Re6RhPt in P-6m2 was studied in r2SCAN meta-GGA, where its field gradient Vzz (Pt) equals -5.12 ×10²¹ V/m² and its field gradient's asymmetry (Pt) equals 0.00.
PtCo$_{3}$Sc$_{2}$ in #194 was studied in r2SCAN meta-GGA, where its field gradient Vzz (Sc) equals 0.20 ×10²¹ V/m², its quadrupole coupling size (Sc) equals 1.05 MHz, its highest NQR line (Sc) equals 0.224 MHz and its field gradient's asymmetry (Co) equals 0.42.
Sr2Pt2Ga in Immm was studied in r2SCAN meta-GGA, where its field gradient Vzz (Pt) equals -30.2 ×10²¹ V/m² and its field gradient's asymmetry (Pt) equals 0.81.
Within r2SCAN meta-GGA, Sn$_{2}$Au$_{4}$K in #120 is found to have a field gradient Vzz (Au) of -15.5 ×10²¹ V/m² and a field gradient's asymmetry (Au) of 0.80.
Zn$_{4}$AuAg$_{3}$Ba$_{2}$ in #115 was studied in r2SCAN meta-GGA, where its field gradient Vzz (Au) equals 24.5 ×10²¹ V/m² and its field gradient's asymmetry (Au) equals 0.00.
Cu$_{3}$IrSr in #63 was studied in r2SCAN meta-GGA, where its field gradient Vzz (Ir) equals -8.08 ×10²¹ V/m² and its field gradient's asymmetry (Ir) equals 0.63.
Within r2SCAN meta-GGA, Pt$_{2}$CoCr in #123 is found to have a field gradient Vzz (Cr) of -0.28 ×10²¹ V/m², a quadrupole coupling size (Cr) of 1.01 MHz and a highest NQR line (Cr) of 0.504 MHz.
Within r2SCAN meta-GGA, InRhBa$_{4}$ in #15 is found to have a field gradient Vzz (Rh) of -8.21 ×10²¹ V/m², a field gradient's asymmetry (Rh) of 0.68, a field gradient Vzz (In) of -5.73 ×10²¹ V/m², a field gradient's asymmetry (In) of 0.38, a quadrupole coupling size (In) of 107 MHz and a highest NQR line (In) of 17.6 MHz.
Within r2SCAN meta-GGA, Au$_{2}$Ba$_{6}$P in #58 is found to have a field gradient Vzz (Au) of 6.61 ×10²¹ V/m², a field gradient's asymmetry (Au) of 0.02, a quadrupole coupling size (Au) of 87.5 MHz and a highest NQR line (Au) of 43.7 MHz.
Sr2RhIr in Amm2 was studied in r2SCAN meta-GGA, where its field gradient Vzz (Ir) equals 4.95 ×10²¹ V/m², its field gradient's asymmetry (Ir) equals 0.87, its quadrupole coupling size (Ir) equals 97.7 MHz and its highest NQR line (Ir) equals 54.6 MHz.
Ir$_{4}$Sr$_{3}$Si$_{4}$ in #217 was studied in r2SCAN meta-GGA, where its field gradient Vzz (Ir) equals -5.51 ×10²¹ V/m² and its field gradient's asymmetry (Ir) equals 0.00.
Al$_{2}$Y$_{4}$S in #12 was studied in r2SCAN meta-GGA, where its field gradient Vzz (Al) equals 1.94 ×10²¹ V/m², its field gradient's asymmetry (Al) equals 0.51, its quadrupole coupling size (Al) equals 6.88 MHz, its highest NQR line (Al) equals 1.97 MHz, its field gradient Vzz (S) equals -0.87 ×10²¹ V/m² and its field gradient's asymmetry (S) equals 0.06.
Au$_{2}$Pt$_{4}$Pd in #65 was studied in r2SCAN meta-GGA, where its field gradient Vzz (Au) equals 2.60 ×10²¹ V/m² and its field gradient's asymmetry (Au) equals 0.42.
InAuV$_{4}$C$_{2}$ in #187 was studied in r2SCAN meta-GGA, where its field gradient Vzz (Au) equals -23.2 ×10²¹ V/m², its field gradient's asymmetry (Au) equals 0.00, its quadrupole coupling size (Au) equals 307 MHz and its highest NQR line (Au) equals 154 MHz.
Within r²SCAN+rVV10, HgRbAsCl$_{6}$ in #149 is found to have a field gradient Vzz (Hg) of 2.84 ×10²¹ V/m² and a field gradient's asymmetry (Hg) of 0.00.
Sn$_{3}$IrLa in #107 was studied in r2SCAN meta-GGA, where its field gradient Vzz (La) equals 0.01 ×10²¹ V/m², its field gradient Vzz (Ir) equals -8.59 ×10²¹ V/m², its field gradient's asymmetry (Ir) equals 0.00, its quadrupole coupling size (Ir) equals 170 MHz and its highest NQR line (Ir) equals 84.8 MHz.